Calculated properties

compound & system & method & remark & result \\
\hline
gaseous MnBr(CO) & name: bromo(carbonyl)manganese & ωB97M-V//ωB97X-D3(BJ) & spin-contaminated; the ion may have a lower form & Mn(3d) character of the attached electron's orbital at the anion's equilibrium geometry 40 %; C(2p) character of the attached electron's orbital at the anion's equilibrium geometry 33 %; O(2p) character of the attached electron's orbital at the anion's equilibrium geometry 21 %; excess-electron MO fraction outside the free atoms' occupied AO shells (optimized anion) 6 %; root-mean-square orbital radius r$_{rms}$ of the excess electron (relaxed anion) 1.6 angstrom \\
gaseous Mn(OH)(CO)3 & name: tricarbonyl(hydroxo)manganese & ωB97M-V//ωB97X-D3(BJ) & - & Mn(3d) character of the attached electron's orbital at the anion's equilibrium geometry 63 %; C(2p) character of the attached electron's orbital at the anion's equilibrium geometry 15 %; O(2p) character of the attached electron's orbital at the anion's equilibrium geometry 9 %; C(2s) character of the attached electron's orbital at the anion's equilibrium geometry 8 %; excess-electron MO fraction outside the free atoms' occupied AO shells (optimized anion) 5 %; root-mean-square orbital radius r$_{rms}$ of the excess electron (relaxed anion) 1.5 angstrom \\
gaseous MnI(CO)4 & name: tetracarbonyliodomanganese & ωB97M-V//ωB97X-D3(BJ) & - & Mn(3d) character of the attached electron's orbital at the anion's equilibrium geometry 55 %; C(2p) character of the attached electron's orbital at the anion's equilibrium geometry 19 %; O(2p) character of the attached electron's orbital at the anion's equilibrium geometry 9 %; I(5p) character of the attached electron's orbital at the anion's equilibrium geometry 8 %; C(2s) character of the attached electron's orbital at the anion's equilibrium geometry 6 %; excess-electron MO fraction outside the free atoms' occupied AO shells (optimized anion) 4 % \\